Computed values

1. MgNb2Ir3 in P4/mmm, neutral Ir on the Mg site (IrMg), supercell size: 24 atoms: v2-sregTM N(E) within ~0.4 eV of E_F 0.911 states/eV per atom
2. Pd5Cu2Sb in Fmmm, Pb substituting for Sb (PbSb), 1 out of 4: r2SCAN+SOC N(E) within ~0.4 eV of E_F 0.478 states/eV per atom
3. Hf3Ti2VN6 in P3m1, neutral missing Ti atom (Va_Ti) (site 2 of 2), supercell size: 48 atoms, reference: pure elements: PBEsol (remark: doubtful: the cells may differ in a second way, such as a distortion that only some of them made, so their differences needn't come from the stated change) formation enthalpy 3.58 eV
4. MgPt2Ga in P6_3/mmc, neutral missing Ga atom (VGa), supercell size: 32 atoms: r2SCAN N(E) within ~0.4 eV of E_F 0.373 states/eV per atom
5. ordered Ag2CuAl3.5In0.5 in Pm, near pair: SOGGA11 N(E) within ~0.4 eV of E_F 0.346 states/eV per atom
6. Hf3S5Te in P31m, neutral missing S atom (VS) (site 1 of 2), supercell size: 27 atoms, reference: pure elements: BEEF-vdW (remark: doubtful: it includes the strain energy of another functional's geometry) formation enthalpy 3.87 eV
7. Sr2CaI6, Te substituting for I (TeI) (next to 2 Ca and 1 Sr) in a sheet, 1 out of 18: HSE06 ionization potential 6.61 eV
8. InGa5AlP7 in Imm2, B substituting for Ga (site 3 of 5), 1 in 10: TM calculated largest energy gap near the Fermi level 1.238 eV, calculated gap between the highest occupied and lowest unoccupied levels 1.238 eV
9. Mn2GeO4 in Pbam, (010) surface, 4.6 Å film: HSE06 (remark: not the ground state) calculated energy gap 1.64 eV
10. NiS2, (100) film, about 9 Å thick, with Se for the outermost S: HISS N(E) within ~0.2 eV of E_F 0.494 states/eV per atom
11. BaFeP (100) in P4/nmm, slab thickness = 5.7 Å: PBEsol+DMFT calculated energy gap 0.00 eV
12. MgPtP in Pmc2_1, O substituting for P (OP) (site 1 of 2), 1 out of 8: HISS N(E) within ~0.4 eV of E_F 0.211 states/eV per atom